P-6m2 WN(10-10) on Pnma MoO3(100) / r²SCAN+rVV10 with HSE06 band edges (remark: this method failed a lab check: a barrier's change between two metals on one substrate) / electron barrier: 0.29 eV / hole barrier: 2.91 eV
TiS₃(001) [P2₁/m] covered by Hf₃Al₃C₅(0001) [P6₃/mmc] / r²SCAN+rVV10 with HSE06 band edges (remark: this method failed a lab check: a barrier's change between two metals on one substrate) / electron barrier: 0.12 eV / hole barrier: 0.96 eV
VRh3 on InP(001) / r²SCAN with HSE06 band edges (remark: this method failed its lab check) / electron barrier: 0.49 eV / hole barrier: 0.84 eV
CrN(100) [Fm3̄m] covered by Fe₃Si(110) [Fm3̄m] / r²SCAN+rVV10 with HSE06 band edges (remark: this method failed a lab check: a barrier's change between two metals on one substrate) / electron barrier: 0.58 eV / hole barrier: 1.03 eV
SiO₂(101) [P4₁2₁2] covered by NbIr(101) [P4/mmm] / r²SCAN+rVV10 with HSE06 band edges (remark: this method failed a lab check: a barrier's change between two metals on one substrate) / electron barrier: 2.59 eV / hole barrier: 4.97 eV
La₅Si₃ contact to Si(001), with Pd segregated at the interface / r²SCAN with HSE06 band edges (remark: this method failed its lab check) / electron barrier: 0.41 eV / hole barrier: 0.71 eV
I41/amd YSi2(001) on P63/mmc BaAgP(10-10) / r²SCAN+rVV10 with HSE06 band edges (remark: this method failed a lab check: a barrier's change between two metals on one substrate) / electron barrier: 0.77 eV / hole barrier: -0.03 eV
Fm-3m NdSe(100) on P21/m V2O5(001) / r²SCAN+rVV10 with HSE06 band edges (remark: this method failed a lab check: a barrier's change between two metals on one substrate; 4f levels left out) / electron barrier: 0.28 eV / hole barrier: 2.55 eV